At the DFT (PBEsol) level, Cd3SiO5 [P4/nmm] (+1% biaxial strain parallel to (001), zero out-of-plane strain) shows an average electron effective mass of 0.23 m0.
According to DFT (r2SCAN), 3R-CuGaO2 has an average electron effective mass of 0.48 m0.
At the DFT (r2SCAN) level, AlGa2As3 [I-4m2] shows an average electron effective mass of 0.09 m0.
According to DFT (PBEsol), K2TaSbO6 [P4/mmm] (+1% uniaxial deformation along [110]) has an average electron effective mass of 0.23 m0.
According to DFT (r2SCAN), PbZnF4 [Cmc2_1] has an average electron effective mass of 0.86 m0.
At the PBE+D3(BJ) level, ordered BiSbS1.5Te1.5 [R3m] (remark: doubtful: the k-points may have missed a band edge, or a crossing of bands) shows an average electron effective mass of 0.58 m0.
According to r²SCAN+rVV10, beta-SnS [Cmcm] has an average electron effective mass of 0.20 m0. Measurements on SnS (Pnma) find an electron mass of 0.45 m_e (density-of-states, approximate).
According to DFT (r2SCAN), Hf2GeO6 [P-3m1] (keeping the Hf2ZrO6 lattice) has an average electron effective mass of 0.77 m0.
At the GLLB-SC level, SnSi5C6 [P3m1] shows an average electron effective mass of 0.44 m0.
At the DFT (PBE) level, Ba2Sb2O5 [P2_1/c] shows an average electron effective mass of 0.57 m0.
According to DFT (PBEsol), a sheet of CdPbO2 (both in-plane lattice constants changed by -1%) has an average electron effective mass of 0.72 m0.
According to DFT (PBEsol), Ba3HfZrO7 [I4mm] has an average electron effective mass of 0.52 m0.
At the DFT (PBE) level, TaVO5 [Pm] (remark: doubtful) shows an average electron effective mass of 1.33 m0.
At the GLLB-SC level, ordered Ca0.5Sr0.5TiO3 [P4/mmm] (pressurized to 6 GPa) shows an average electron effective mass of 0.70 m0.
According to DFT-LDA, SbI3 [P6_3] (-1.2% uniaxial deformation along [11-20]) (remark: doubtful) has an average electron effective mass of 0.45 m0.
According to DFT-LDA, high tridymite (SiO2) has an average electron effective mass of 0.61 m0. Measurements on SiO2 (amorphous) find an electron mass of 0.5 m_e (film, tunnelling effective mass, thermally grown thin oxide, Fowler-Nordheim tunnelling).
At the DFT (r2SCAN) level, ordered MoS1.75Se0.25 [P3m1] shows an average electron effective mass of 0.63 m0.
At the DFT (PBEsol) level, BiCuSeO [P4/nmm] (-2% biaxial strain in the (110) plane) (remark: doubtful: the gap is so narrow that the bands may be inverted) shows an average electron effective mass of 0.15 m0.
At the DFT (PBE) level, Ba2ZrTiO6 [Amm2] shows an average electron effective mass of 0.74 m0.
According to DFT (PBE), AlTaO4 [C2/m] ((001) biaxial strain, ε = -3%) has an average electron effective mass of 1.06 m0.
At the rev-vdW-DF2 level, B2NP [P-6m2] shows an average electron effective mass of 0.29 m0.
According to DFT (PBE), K2SeO [P63mc] has an average electron effective mass of 0.68 m0.
At the DFT (PBE) level, Zn5Se2Te3 [I-4m2] shows an average electron effective mass of 0.08 m0.
At the LAK level, SrSc2TiO6 [R32] shows an average electron effective mass of 1.18 m0.